crystal & symmetry & system & theory & remark & result \\
\hline
Zr$_2$Pd$_3$Si & No. 166 & - & GGA-PBEsol & - & product of resistivity and electron mean free path along the c direction 11.69 10⁻¹⁶ Ω m² \\
SrNi$_2$Ga$_3$ & No. 191 & - & r²SCAN & - & product of resistivity and electron mean free path along the c direction 8.950 10⁻¹⁶ Ω m² \\
BaZn$_2$Ge$_2$ & No. 139 & - & r²SCAN & - & product of resistivity and electron mean free path along the c direction 47.70 10⁻¹⁶ Ω m² \\
BaLaCd$_2$Sn$_2$ & No. 164 & - & GGA-PBEsol & - & product of resistivity and electron mean free path along the c direction 109.3 10⁻¹⁶ Ω m² \\
Ta$_2$GeSi$_3$ & No. 99 & - & r²SCAN & - & product of resistivity and electron mean free path along the c direction 17.17 10⁻¹⁶ Ω m² \\
Y$_3$InN & No. 221 & +2.25% equibiaxial strain in (001) & GGA-PBEsol & - & product of resistivity and electron mean free path along the c direction 24.58 10⁻¹⁶ Ω m²; energy relative to the unstrained structure 13.85 meV per atom; mean in-plane normal stress in the tension-positive convention 4.332 GPa \\
TiAg$_5$ & No. 189 & - & r²SCAN & - & product of resistivity and electron mean free path along the c direction 11.65 10⁻¹⁶ Ω m² \\
Zn$_2$Ni$_3$In & No. 166 & - & r²SCAN & - & product of resistivity and electron mean free path along the c direction 7.519 10⁻¹⁶ Ω m² \\
Ti$_3$C$_2$ & No. 164 & cell parameters taken from Zr$_3$C$_2$ & r²SCAN & doubtful: a control may not isolate what it is meant to, or may not be quite as described & product of resistivity and electron mean free path along the c direction 42.30 10⁻¹⁶ Ω m² \\
Cu3InAl2 & P4/mmm & - & GGA-PBEsol & - & product of resistivity and electron mean free path along the c direction 10.44 10⁻¹⁶ Ω m² \\
SrMgZnAl$_2$ & No. 119 & cell parameters taken from SrMgZnGa$_2$ & r²SCAN & - & product of resistivity and electron mean free path along the c direction 11.28 10⁻¹⁶ Ω m² \\
Ru$_2$Cu & No. 155 & - & r²SCAN & - & product of resistivity and electron mean free path along the c direction 9.503 10⁻¹⁶ Ω m² \\